compound & symmetry & system & method & remark & result \\
\hline
GaMoN₂ & P3m1, trigonal & - & DFT-PBEsol & - & lowest zone-centre optic mode frequency (negative when imaginary) 120.9 1/cm \\
ordered HgGaS₁.₅Se₀.₅ & Cm, monoclinic & - & hybrid DFT (HSE06) & - & calculated band gap 0.00 eV \\
Al₃C₂Hf₆N & C2/m, monoclinic & - & r2SCAN+SOC & - & average DOS within approximately ±0.4 eV of the Fermi level 0.281 states/eV per atom; alloy formation enthalpy from the R3̄m parent compounds Hf₂AlN and Hf₂AlC -18.56 meV per atom \\
BaHSCl & P63mc & - & DFT (r2SCAN) & without LO-TO splitting & ω_max(Γ) 2712 1/cm \\
AuInSc₂ & P4/mmm, tetragonal & at 1 GPa & DFT (r2SCAN) & - & atomic volume 20.7 Å3/atom \\
Ge3S3Se2Te & P3m1 & - & HSEsol+SOC & - & calculated band gap 0.00 eV \\
Cl₆Rb₂Ti & P3̄m1, trigonal & - & DFT-PBEsol & - & static dielectric constant κ 9.7 \\
ordered Sc₀.₅Ga₀.₅N & R3̄m, rhombohedral & -1% uniaxial strain along [0001] & DD-RSH-CAM & - & calculated min. direct gap 4.217 eV \\
orthorhombic BCr & - & - & DFT (r2SCAN) & without LO-TO splitting & ω_max(Γ) 835 1/cm \\
RbSrTlCl6 & P312 & on the lattice of CsSrTlCl6 & HISS & - & calculated band gap 4.30 eV \\
Ag₃FO₄S & P4̄3m, cubic & - & TM & - & atomic volume 13.6 Å3/atom \\
Ca2PdPt3 & R-3m & - & DFT (r2SCAN) & - & atomic volume 18.7 Å3/atom \\